Formula	Space group	Theory	Density of states within about 0.4 eV of the Fermi level [states/eV per atom]
LuCu4Al8	I4/mmm	HSE06	0.203